First-principles data

The (110) face of ferroelectric sodium nitrite (12.1 Å thin film) was studied in revTPSS (remark: doubtful: it includes the strain energy of another functional's geometry), where its surface energy equals 0.1 J/m².

ScInAl₂O₆ [Cm] was studied in GGA-PBE (remark: doubtful: it includes the strain energy of another functional's geometry), where its formation energy equals -2.7 eV per atom.

zinc blende SiGe was studied in GFN1-xTB (tight binding), where its bulk modulus equals 76 GPa.

Within GGA-PBE, substitutional As on the Se site (next to 3 W) in WMoSe₂Te₂ [P3m1] (As doping level: 25%) (remark: doubtful: the moment doesn't fit the electron count, so bands are partly filled on this k-mesh) is found to have a net spin moment of the cell of 0.567 μB and a largest spin moment on one atom of 0.343 μB.